Computed values

Crystal, Space group, Functional, Magnetic polarization J [T]
KBa2PuO6, P21/c, r²SCAN, 0.066